First-principles data

CdHgZn2S4 (P3m1), point defect V_{Zn} (q = 0) (site 1 of 2), 32-atom supercell at +2.4% (0001) epitaxial strain / PBEsol / computed widest gap near the Fermi level 0.889 eV / computed gap between filled and empty levels 0.000 eV
Pb5SnS4Se2 (P-1) / HSE06@PBE / computed widest gap near the Fermi level 0.641 eV / computed gap between filled and empty levels 0.641 eV
HfSnS4 (P-3m1), point defect S_{Sn} (q = 0), 24-atom host supercell / PBE0 / computed widest gap near the Fermi level 2.492 eV / computed gap between filled and empty levels 2.492 eV
LaScSi2O7 (C2) / AM05 / computed widest gap near the Fermi level 4.661 eV / computed gap between filled and empty levels 4.661 eV